According to DFT-PBEsol, Fe$_4$Ga$_3$Ge (space group No. 123) has an elastic stiffness constant C$_{13}$ of 154.2 GPa, an elastic stiffness constant C$_{33}$ of 285.1 GPa, an elastic stiffness constant C$_{44}$ of 115.5 GPa, a maximum atom-resolved spin moment of 0.729 μB, an isotropic Poisson ratio (VRH) of 0.297 and a v$_L$ (polycrystal) of 5.989 km/s.
According to HSE12s, CrRh$_2$ (space group No. 139) has an elastic stiffness constant C$_{13}$ of 164.8 GPa, an elastic stiffness constant C$_{33}$ of 463.1 GPa, an elastic stiffness constant C$_{44}$ of 153.8 GPa, an isotropic Poisson ratio (VRH) of 0.280, a v$_L$ (polycrystal) of 6.485 km/s and an isotropic aggregate V$_S$ of 3.585 km/s.
At the DFT-PBEsol level, Ca$_3$Al$_3$Sn$_2$NbO$_{14}$ (space group No. 150) (remark: doubtful: the cell is unstable against strain in DFT) shows an elastic stiffness constant C$_{13}$ of 75.48 GPa, an elastic stiffness constant C$_{33}$ of 229.0 GPa and an elastic stiffness constant C$_{44}$ of 19.30 GPa.
At the DFT (LDA) level, NaRhS$_2$ (space group No. 164) shows an elastic stiffness constant C$_{13}$ of 44.58 GPa, an elastic stiffness constant C$_{33}$ of 102.6 GPa, an elastic stiffness constant C$_{44}$ of 30.97 GPa, an isotropic Poisson ratio (VRH) of 0.284, a v$_L$ (polycrystal) of 5.327 km/s and an isotropic aggregate V$_S$ of 2.925 km/s.
According to DFT (r2SCAN), Ta$_2$CrAg (space group No. 123) has an elastic stiffness constant C$_{13}$ of 164.2 GPa, an elastic stiffness constant C$_{33}$ of 198.1 GPa, an elastic stiffness constant C$_{44}$ of 55.82 GPa, an isotropic Poisson ratio (VRH) of 0.392, a v$_L$ (polycrystal) of 4.291 km/s and an isotropic aggregate V$_S$ of 1.810 km/s.
At the DFT (r2SCAN) level, CdSiCl6 (space group R-3) shows an elastic stiffness constant C$_{13}$ of 24.49 GPa, an elastic stiffness constant C$_{33}$ of 77.05 GPa, an elastic stiffness constant C$_{44}$ of 20.66 GPa, an isotropic Poisson ratio (VRH) of 0.268, a v$_L$ (polycrystal) of 4.231 km/s and an isotropic aggregate V$_S$ of 2.382 km/s.
At the DFT (r2SCAN) level, YFe2Al2 (space group I4/mmm) shows an elastic stiffness constant C$_{13}$ of 70.35 GPa, an elastic stiffness constant C$_{33}$ of 145.9 GPa, an elastic stiffness constant C$_{44}$ of 56.10 GPa, a maximum atom-resolved spin moment of 2.105 μB, an isotropic Poisson ratio (VRH) of 0.297 and a v$_L$ (polycrystal) of 5.388 km/s.
According to DFT-PBEsol, Li2Lu2Pd2SnSi (space group R3m) has an elastic stiffness constant C$_{13}$ of 52.45 GPa, an elastic stiffness constant C$_{33}$ of 207.0 GPa, an elastic stiffness constant C$_{44}$ of 40.91 GPa, an isotropic Poisson ratio (VRH) of 0.290, a v$_L$ (polycrystal) of 4.337 km/s and an isotropic aggregate V$_S$ of 2.358 km/s.
According to DFT-PBEsol, AuAlS$_2$ (space group No. 84) (remark: doubtful: it relaxed to a cell whose proportions differ from the given one's by over 8%) has an elastic stiffness constant C$_{13}$ of 8.51 GPa, an elastic stiffness constant C$_{33}$ of 73.19 GPa, an elastic stiffness constant C$_{44}$ of 6.34 GPa, an isotropic Poisson ratio (VRH) of 0.245, a v$_L$ (polycrystal) of 2.205 km/s and an isotropic aggregate V$_S$ of 1.282 km/s.
At the DFT (r2SCAN) level, MgAu2CoC (space group P4/mmm) shows an elastic stiffness constant C$_{13}$ of 90.42 GPa, an elastic stiffness constant C$_{33}$ of 276.1 GPa, an elastic stiffness constant C$_{44}$ of 32.43 GPa, a maximum atom-resolved spin moment of 1.508 μB, an isotropic Poisson ratio (VRH) of 0.382 and a v$_L$ (polycrystal) of 3.979 km/s.
According to DFT-PBEsol, BaCaAsH (space group No. 186) has an elastic stiffness constant C$_{13}$ of 26.79 GPa, an elastic stiffness constant C$_{33}$ of 31.85 GPa, an elastic stiffness constant C$_{44}$ of 22.65 GPa, an isotropic Poisson ratio (VRH) of 0.293, a v$_L$ (polycrystal) of 3.739 km/s and an isotropic aggregate V$_S$ of 2.024 km/s.
According to vdW-DF, Au$_3$Ag (space group No. 139) has an elastic stiffness constant C$_{13}$ of 96.03 GPa, an elastic stiffness constant C$_{33}$ of 120.0 GPa, an elastic stiffness constant C$_{44}$ of 36.04 GPa, an isotropic Poisson ratio (VRH) of 0.398, a v$_L$ (polycrystal) of 2.987 km/s and an isotropic aggregate V$_S$ of 1.232 km/s.
According to DFT (r2SCAN), CaLa$_2$GeO$_6$ (space group No. 148) has an elastic stiffness constant C$_{13}$ of 84.11 GPa, an elastic stiffness constant C$_{33}$ of 237.4 GPa, an elastic stiffness constant C$_{44}$ of 47.96 GPa, an isotropic Poisson ratio (VRH) of 0.323, a v$_L$ (polycrystal) of 5.931 km/s and an isotropic aggregate V$_S$ of 3.033 km/s.
According to hybrid DFT (HSE06), BaZnGe2O6 (space group R-3) (on the lattice of SrZnGe2O6) has an elastic stiffness constant C$_{13}$ of 73.49 GPa, an elastic stiffness constant C$_{33}$ of 261.3 GPa, an elastic stiffness constant C$_{44}$ of 30.32 GPa, an isotropic Poisson ratio (VRH) of 0.329, a v$_L$ (polycrystal) of 6.393 km/s and an isotropic aggregate V$_S$ of 3.227 km/s.
According to DFT-PBEsol, WCo$_8$ (space group No. 139) has an elastic stiffness constant C$_{13}$ of 210.4 GPa, an elastic stiffness constant C$_{33}$ of 359.7 GPa, an elastic stiffness constant C$_{44}$ of 180.8 GPa, a maximum atom-resolved spin moment of 1.287 μB, an isotropic Poisson ratio (VRH) of 0.290 and a v$_L$ (polycrystal) of 6.153 km/s.
At the DFT (LDA) level, FeNi6Cu (space group P4/mmm) shows an elastic stiffness constant C$_{13}$ of 201.2 GPa, an elastic stiffness constant C$_{33}$ of 328.5 GPa, an elastic stiffness constant C$_{44}$ of 152.0 GPa, a maximum atom-resolved spin moment of 2.619 μB, a magneto-crystalline anisotropy energy per atom (positive values indicate an easy axis) of -0.005 meV atom⁻¹ and a magnetocrystalline anisotropy energy per unit volume (positive values favor an easy axis) of -0.076 MJ/m³.